First-principles data

r2SCAN+rVV10 gives a top Ga atom (originally bonded to 5 F) carrying 3 dmae (the surface has 3 F fewer; dmae = 2-dimethylaminoethoxide) on GaF3(01-12) at its fivefold site (in-plane supercell area: 2.01 nm2) (remark: a state may be metastable) a q_Bader(Ga) of 2.04 e, a total Bader charge on the ligands of -1.33 e, an outward shift of the Ga atom of 2.35 Å, a shortest Ga-surface bond distance, d_min of 1.94 Å and a remaining surface coordination of the Ga atom, ligands excluded of 1.